non-crystalline Al2O3 with 7.2 surface OH groups per square nanometer, reaction O-H* + SiMe2(nBu)(NMe2) → O-SiMe2(nBu)* + HNMe2 (SiMe2(nBu)(NMe2) = butyl(dimethylamino)dimethylsilane), supercell area 2.22 nm², p_gas = 10 Pa / transition-state theory on optB88-vdW//r2SCAN+rVV10 (remark: not checked against measurements; one patch of a glass that a learned potential made; the slab has a lower form) / activation energy from the local Arrhenius slope for gaseous product desorption at 250 °C: 0.38 eV / decadic logarithm of the rate constant for release of the gaseous product from the surface in s⁻¹ at 250 °C: 11.8
GaAs (F-43m), ordered alloy with Zn on 1 of 8 Ga sites, neutral Ga7ZnAs8 cell of symmetry F-43m, in tension along [111], other stresses relaxed / r²SCAN / σ_true at 1% tensile strain: 1.13 GPa / σ_true at 2.5% tensile strain: 2.83 GPa / σ_true at 5% tensile strain: 5.55 GPa / σ_true at 7.5% tensile strain: 8.12 GPa / σ_true at 10% tensile strain: 10.4 GPa / σ_true at 12.5% tensile strain: 12.2 GPa
Si–N bond cleavage by aqueous OH⁻ in the silicon nitride cluster model Si(NHSiH3)(OH)2-NHSiH3, 3 additional explicit water molecules, 1 M etchant, associative mechanism / ωB97M-V/SMD//B3LYP-D4 (remark: this method missed its lab check; the change with temperature is unreliable; ωB97M-V's Si-N barriers are far below those from measured etch rates) / Gibbs free energy barrier at 80 °C (largest rise from the reactants or any preceding minimum): 66.1 kJ/mol / base-10 logarithm of the per-bond Eyring rate in s⁻¹ at 80 °C and an etchant concentration of 1 mol L⁻¹: 3.1
RuCp2 adsorbed on amorphous SiO2 with 2.1 OSiMe3 and 2.1 OH per nm², coverage 0.69 per nm², intact / ωB97M-V//r2SCAN+rVV10 (remark: not checked against measurements; distant slab atoms move, so it may depend on the cell's size; one small patch, and a learned potential made the glass; the surface is metastable, as it has a lower form) / adsorbate binding energy Eb (more negative = stronger binding): -0.99 eV
dissociation of adsorbed C2H5 into adsorbed CH3 and CH2 on Si-terminated hexagonal MoSi2(10-11) / harmonic transition-state theory on optB88-vdW//rev-vdW-DF2 (remark: the same calculation in rev-vdW-DF2 missed its lab check on barriers) / log10 of the rate constant of the forward reaction in s⁻¹ at 200 °C: -8.4 / log10 of the rate constant of the forward reaction in s⁻¹ at 300 °C: -4.6 / log10 of the rate constant of the forward reaction in s⁻¹ at 400 °C: -1.9 / log10 of the reverse rate constant in s⁻¹ at 300 °C, per site at unit coverages: -6.8
AuAl2 (Fm-3m), randomly placed Au vacancies, 5.8 per 100 lattice sites, or 17% of the Au sites / GGA-PBEsol (remark: many defects may have changed form on relaxing) / minimum interatomic distance r_min for Au-Au pairs: 3.91 Å / smallest separation between any gold atom and its nearest aluminum neighbour: 2.50 Å / minimum interatomic distance r_min for Al-Al pairs: 2.58 Å
gaseous Hf(NMe2)3(OMe), name: tris(dimethylamido)(methoxo)hafnium / ωB97M-V without VV10//ωB97X-D3(BJ) / μ: 0.37 D
Ir-for-W substitution in amorphous W36Si14N50, mean value over the sites sampled / PBEsol on r2SCAN geometries (remark: not checked against measurements; a learned potential made the glass; some hops don't start from their lowest state; some hops end in hardly any well; the glass settled further at some sites; sites were chosen for an easy hop of the host's atom) / energy barrier for hopping into an adjacent W vacancy: 1.30 eV